Crystal & Method & Surface energy [J/m2] \\
\hline
(110) CsCl-type TiRe surface & DFT (PBEsol) & 3.01 \\